Calculated properties

Compound  Space group  Case  Functional  Remark  Result  experiment
δ-WN  P-6m2  +6.75% shear strain between [0001] and [1-100]  optB88-vdW  -  density of states within about 0.2 eV of the Fermi level 0.559 states/eV per atom; mean Fermi velocity 6.231 10⁵ m/s; energy relative to the unstrained cell 14.56 meV/atom; shear stress 6.415 GPa  -
Y2Au3Si  Pmm2  +1.5% biaxial strain in the (100) plane, other dimensions held  r2SCAN  -  density of states within about 0.2 eV of the Fermi level 0.421 states/eV per atom; mean in-plane stress, positive in tension 4.497 GPa  -
Zr₅W₃  #123  cell parameters taken from Ta₅W₃  LDA  -  density of states within about 0.2 eV of the Fermi level 1.411 states/eV per atom  -
HfTe₂  #186  -  LDA  -  density of states within about 0.2 eV of the Fermi level 0.328 states/eV per atom  -
Ta₂SiC  #194  cell parameters taken from Zr₂SiC  vdW-DF3-opt1  -  density of states within about 0.2 eV of the Fermi level 0.417 states/eV per atom  -
T′-phase La₂CuO₄  -  (100) biaxial strain, ε = +0.8%  PBEsol  -  density of states within about 0.2 eV of the Fermi level 0.119 states/eV per atom; energy relative to the unstrained cell 0.927 meV/atom; mean in-plane stress, positive in tension 1.589 GPa  -
CaScIrPt  Amm2  -  PBEsol  doubtful  density of states within about 0.2 eV of the Fermi level 0.390 states/eV per atom; mean Fermi velocity 4.645 10⁵ m/s  -
NiAs-type IrSn  #194  -  revTPSS  -  density of states within about 0.2 eV of the Fermi level 0.377 states/eV per atom; mean Fermi velocity 8.083 10⁵ m/s  -
Nb₂Ti₃V₄  #164  -  LDA  -  density of states within about 0.2 eV of the Fermi level 1.258 states/eV per atom  -
LaRuGe₃  #107  -  PBEsol  -  density of states within about 0.2 eV of the Fermi level 0.384 states/eV per atom  -
B27-TiB  -  uniaxial strain ε = +1.5% along [100]  r2SCAN  -  density of states within about 0.2 eV of the Fermi level 0.458 states/eV per atom; energy relative to the unstrained cell 2.895 meV/atom; uniaxial stress, positive in tension 5.886 GPa  -
HfWSe₄  #10  (001) biaxial strain, ε = +1.5%  TASK  -  density of states within about 0.2 eV of the Fermi level 0.541 states/eV per atom  -
SnTe₃  #129  -  LDA  -  density of states within about 0.2 eV of the Fermi level 0.460 states/eV per atom; shear modulus (Hill average) 15.88 GPa; Young's modulus (Hill average) 43.35 GPa; elastic constant C11 82.94 GPa; elastic constant C12 60.35 GPa; elastic constant C13 28.48 GPa  -
Sc2InN  R-3m  -1% uniaxial strain along [0001]  AM05  -  density of states within about 0.2 eV of the Fermi level 0.528 states/eV per atom; mean Fermi velocity 4.422 10⁵ m/s  -
TiSi₃TaC₅  #156  -  WC  -  density of states within about 0.2 eV of the Fermi level 0.305 states/eV per atom  -
wurtzite MnTe  -  (101̄0) biaxial strain, ε = +1%  LDA  not the ground state  density of states within about 0.2 eV of the Fermi level 0.761 states/eV per atom; mean Fermi velocity 1.348 10⁵ m/s; spin polarisation near the Fermi level -71.76 %; largest spin moment on one atom 4.184 μB  unstrained MnTe (NiAs type, P63/mmc): ordered moment 5 μB (for Mn)
Pd8In  I4/mmm  -  optB86b-vdW  -  density of states within about 0.2 eV of the Fermi level 1.173 states/eV per atom  -
FeNi₆Cu  #123  -  PBEsol  -  density of states within about 0.2 eV of the Fermi level 0.942 states/eV per atom; spin polarisation near the Fermi level -65.00 %; largest spin moment on one atom 2.723 μB; magnetocrystalline anisotropy (positive for an easy axis) -0.004 meV/atom; magnetocrystalline anisotropy per volume (positive for an easy axis) -0.065 MJ/m³; orbital moment of the most magnetic element 0.055 μB  -
Sr₂Ni₄CuSb₃  #115  -  PBEsol  -  density of states within about 0.2 eV of the Fermi level 0.558 states/eV per atom  -
CoPtCuAl6  P4mm  -  PBEsol  -  density of states within about 0.2 eV of the Fermi level 0.479 states/eV per atom  -
MnCo₇  #225  under 6 GPa pressure  r2SCAN  -  density of states within about 0.2 eV of the Fermi level 0.603 states/eV per atom; spin polarisation near the Fermi level -56.16 %; largest spin moment on one atom 3.317 μB  -
Pb₂ZnReO₆  #87  -  PBEsol  -  density of states within about 0.2 eV of the Fermi level 0.429 states/eV per atom; spin polarisation near the Fermi level 23.64 %; largest spin moment on one atom 0.206 μB  -
Mn4Ni5  I4/mmm  +3% biaxial strain in the (001) plane, other dimensions held  PBEsol  not the ground state  density of states within about 0.2 eV of the Fermi level 0.987 states/eV per atom; spin polarisation near the Fermi level 59.58 %; largest spin moment on one atom 2.983 μB; energy relative to the unstrained cell 24.79 meV/atom; mean in-plane stress, positive in tension 10.88 GPa  -
SmTeF  #129  -  r2SCAN  -  density of states within about 0.2 eV of the Fermi level 1.055 states/eV per atom; spin polarisation near the Fermi level 65.32 %; largest spin moment on one atom 5.176 μB  -